O interstitial (O_i) near the interface, o-HfO₂(100) on a-SiO₂, 0.1 Å into the orthorhombic HfO2 from interface 1, bonded to 4 Hf at charge +1, bonded to 3 Hf at charge -2 by HSE06 (remark: one site in one model; the defect moves or rebonds away from this site; this method missed its lab check) → defect charge transition energy (+1/0) above the valence band edge of orthorhombic HfO₂ 1.65 eV, (+1/0) thermodynamic charge transition level referenced to the conduction-band minimum of orthorhombic HfO₂, positive downward 4.38 eV, +1/0 CTL referenced to the VBM of amorphous SiO₂ 2.22 eV, EC − Et (+1/0, a-SiO₂) 5.25 eV